DFT results

Ta substituting for Si at the Σ11 (113)[1-10] symmetric tilt grain boundary in fluorite CoSi2, one solute atom per 0.94 nm² by PBEsol (remark: not checked against measurements) → segregation energy at the most stable site, relative to a substitutional site in bulk CoSi2 (negative = favorable segregation) -0.52 eV